Simulation summary

chalcopyrite CuBSe2 (space group I-42d) by r²SCANh -> calculated band gap 2.31 eV